First-principles data

| Compound | Symmetry | System | Theory | Remark | Result |
|---|---|---|---|---|---|
| interstitial O at the (11-21) twin boundary in TaN with the WC structure | - | 1 solute atom per 0.66 nm² | DFT (r2SCAN) | not checked against measurements; the host has moments that may be an artifact | effect of solute on work of separation, per solute atom, Rice-Wang (positive = cohesion-enhancing, negative = embrittling), without solute rearrangement to other surface sites -3.16 eV; ΔW_sep per unit area, no solute redistribution after cleavage -0.77 J m-2; bulk-to-free-surface segregation energy of an interstitial solute in TaN, solute left as cleaved (negative ⇒ segregation favoured) -4.40 eV |
| Al3Sc | Pm-3m | randomly distributed substitutional Sb on Al sites, defect-to-lattice-site ratio 2.9:100, corresponding to 4% of the aluminum positions | DFT (PBEsol) | - | typical Sb–Sb NN distance 5.24 Å; typical nearest-neighbor distance from Sb to Sc 2.88 Å; typical nearest-neighbor distance from Sb to Al 2.92 Å; typical Sc–Sc NN distance 4.08 Å; typical nearest-neighbor distance from Sc to Al 2.86 Å; typical Al–Al NN distance 2.84 Å |
| amorphous oxide with a metal composition of In:Ga:Zn = 1:3:2 | - | O atom (bonded to 2 Ga and 1 Zn; 3.10 Å from the defect) at an O vacancy with one H 3.9 Å away (charge -1; as H on metal; the missing O was bonded to 2 Ga and 1 Zn; the metals nearest to the vacant site are Zn at 1.2 Å, Ga at 1.8 Å, Ga at 2.2 Å, Zn at 3.1 Å and Zn at 3.6 Å) | DFT (r2SCAN) | such values missed their lab check; a learned potential made the glass; metals trap two of the electrons, and in HSE06 such forms are almost never as stable as charge +1; includes a lasting rearrangement of the glass | ¹⁷O NMR quadrupolar coupling parameter C_Q 4.04 MHz; η_Q 0.12 |
| the reaction MoN(PF3)* → MoN* + PF3* on Mo/N-terminated β-Mo2N(001) | - | - | harmonic transition-state theory on optB88-vdW//rev-vdW-DF2 | the same calculation in rev-vdW-DF2 missed its lab check on barriers; a ligand is bound by another atom than usual; no saddle was found on the path | log10 of the forward rate constant in s⁻¹ at 200 °C 9.7; log10 of the forward rate constant in s⁻¹ at 300 °C 10.5; log10 of the forward rate constant in s⁻¹ at 400 °C 11.1 |